DFT results

At the HSEsol level, Nb2S in P4/nmm (+2% uniaxial strain along [110]) shows a computed band gap of 0.00 eV.

At the HSE level, CdHgZn2TeSe3 in Cm shows a computed band gap of 1.11 eV.

At the HSE level, rhombohedral MgSe2Te3Zn4 in R3m shows a computed band gap of 1.57 eV.

According to HSE, orthorhombic BaGeInSi2 in Imm2 (on the lattice of BaInGa2Ge) has a computed band gap of 0.00 eV.